First-principles data

- Hf$_{5}$N$_{4}$ [I4/m], (100) surface plane, 3.5 Å slab: HSE06 density of states within about 0.2 eV of the Fermi level 0.398 states/eV per atom
- Al$_{3}$PdRh$_{2}$Zr$_{3}$ [P$\bar{6}$2m]: rev-vdW-DF2 density of states within about 0.2 eV of the Fermi level 0.487 states/eV per atom
- ZnIr$_{5}$Ta$_{4}$ [P4/mmm], (101) surface plane, 11.4 Å slab: vdW-DF density of states within about 0.2 eV of the Fermi level 0.749 states/eV per atom
- Bi$_{2}$InTe$_{4}$ [R$\bar{3}$m], 2D sheet, 2 ML: vdW-DF-cx density of states within about 0.2 eV of the Fermi level 0.465 states/eV per atom
- RhAl2 [P-62m], (10-10) surface, 6.1 Å film: HSE06 density of states within about 0.2 eV of the Fermi level 0.402 states/eV per atom
- CaAu2In2 [I4/mmm], (100) surface, 8.6 Å film: r2SCAN+D3(BJ)-ATM density of states within about 0.2 eV of the Fermi level 0.577 states/eV per atom
- CuSr$_{2}$O$_{2}$ClI [I4mm], (100) surface plane, 7.9 Å slab: HISS density of states within about 0.2 eV of the Fermi level 0.120 states/eV per atom
- Ir$_{5}$Ru$_{4}$V$_{4}$ [I4/m], (101) surface plane, 10.5 Å slab: r2SCAN+SOC density of states within about 0.2 eV of the Fermi level 0.930 states/eV per atom
- NbCrSi [P-62m], (10-10) surface, 5.7 Å film: r²SCAN density of states within about 0.2 eV of the Fermi level 0.613 states/eV per atom, spin polarisation near the Fermi level -38.70 %, largest spin moment on one atom 2.775 μB
- PdCoY$_{4}$ [C2/c], (001) surface plane, 10.2 Å slab: r²SCAN density of states within about 0.2 eV of the Fermi level 1.010 states/eV per atom
- La2ScZn [P4mm], (110) surface, 7.5 Å film: PBEsol density of states within about 0.2 eV of the Fermi level 1.147 states/eV per atom
- Ag$_{2}$Pd$_{5}$Sc [I4/mmm], (100) surface plane, 4.0 Å slab: r²SCAN density of states within about 0.2 eV of the Fermi level 0.391 states/eV per atom